Compound, Space group, Case, Method, Result
FeCo2Zn, Fm-3m, -, r²SCAN, cell volume per atom 11.4 Å3/atom
monoclinic ordered In₀.₅Ga₀.₅As₀.₂₅P₀.₂₅Sb₀.₅, "P2, no. 3", 1 + 1 superlattice, GGA-PBEsol, cell volume per atom 27.6 Å3/atom
Sc4RuCo, I422, -, r²SCAN, heat of formation -0.32 eV/atom
CsRbCd2Sb2, P4mm, -, r²SCAN, elastic stiffness coefficient c33 25.01 GPa; elastic stiffness coefficient c44 6.06 GPa; VRH Poisson's ratio 0.281; longitudinal sound velocity vl (polycrystalline) 2.488 km s⁻¹; polycrystalline shear wave velocity 1.374 km s⁻¹; Debye temperature from elastic constants 137.9 K
LaZnAl2Ge, I4mm, -, PET-OMat-S (machine-learned potential), heat of formation -0.45 eV/atom
monoclinic AuCl₄Cs, "C2/c, no. 15", -, PET-OMAD-S+D3(BJ) (machine-learned potential), heat of formation -1.06 eV/atom
AuIn, P63/mmc, -, r²SCAN, cell volume per atom 22.3 Å3/atom
tetragonal Fe₃NiPd₂Pt₂, "I4mm, no. 107", 1 + 1 superlattice, GGA-PBEsol, cell volume per atom 13.2 Å3/atom